Computed values

tetragonal Ca1 Ir4 Si2 (space group P42/mnm) by r2SCAN → Ir 5d electron count per atom (filled states) 8.1, centroid of the occupied Ir 5d PDOS (E_F = 0) -3.34 eV, Si 3p electron count per atom (filled states) 2.9, centroid of the occupied Si 3p PDOS (E_F = 0) -4.38 eV